Crystal & Space group & System & Theory & Remark & Result \\
\hline
Nb2C(11-20) surface & P-3m1, trigonal & 7.8 Å film & DFT (PBE) & - & average DOS within approximately ±0.2 eV of the Fermi level 0.640 states/eV per atom \\
Hf6CN5(100) surface & C2/m, monoclinic & 13.5 Å film & r2SCAN meta-GGA & - & average DOS within approximately ±0.2 eV of the Fermi level 0.244 states/eV per atom \\
VNbO4(110) surface & I41md, tetragonal & 9.4 Å film & DFT (PBEsol) & - & average DOS within approximately ±0.2 eV of the Fermi level 0.426 states/eV per atom; spin polarisation of the electronic states near the Fermi level 88.95 %; maximum atom-resolved spin moment 1.318 μB \\
Ni3Sn2Sb2 & C2/m & - & DFT-LDA & - & average DOS within approximately ±0.2 eV of the Fermi level 0.424 states/eV per atom; Voigt–Reuss–Hill shear modulus 50.17 GPa; Young's modulus E in the Hill approximation 132.1 GPa \\
CrFeAs(001) surface & P4/nmm, tetragonal & 11.7 Å film & DFT (PBEsol) & doubtful & average DOS within approximately ±0.2 eV of the Fermi level 0.844 states/eV per atom; spin polarisation of the electronic states near the Fermi level 26.97 %; maximum atom-resolved spin moment 2.247 μB \\
LaIrGe3(100) surface & I4mm, tetragonal & 11.2 Å film & PBE+rVV10L & - & average DOS within approximately ±0.2 eV of the Fermi level 0.373 states/eV per atom \\
MnZnPd2(110) surface & Pmmm, orthorhombic & 9.0 Å film & DFT (PBE) & - & average DOS within approximately ±0.2 eV of the Fermi level 0.398 states/eV per atom; spin polarisation of the electronic states near the Fermi level -16.03 %; maximum atom-resolved spin moment 3.940 μB \\
TiVO4 & Cmmm, orthorhombic & - & vdW-DF & - & average DOS within approximately ±0.2 eV of the Fermi level 0.473 states/eV per atom; spin polarisation of the electronic states near the Fermi level 99.75 %; maximum atom-resolved spin moment 0.934 μB \\
Cu3Au-type Pt3Zn(111) surface & - & 8.9 Å film & DFT (PBEsol) & - & average DOS within approximately ±0.2 eV of the Fermi level 0.958 states/eV per atom \\
Fe3Ni2(110) surface & C2/m, monoclinic & 11.2 Å film & DFT (PBE) & - & average DOS within approximately ±0.2 eV of the Fermi level 0.919 states/eV per atom; spin polarisation of the electronic states near the Fermi level -52.43 %; maximum atom-resolved spin moment 2.894 μB \\
dhcp Pd & P63/mmc, hexagonal & - & DFT (PBEsol) & - & average DOS within approximately ±0.2 eV of the Fermi level 2.181 states/eV per atom; ⟨v_F⟩ 2.292 10⁵ m/s \\
TiPtSi2 & Pmn21, orthorhombic & - & DFT (PBE) & - & average DOS within approximately ±0.2 eV of the Fermi level 0.435 states/eV per atom \\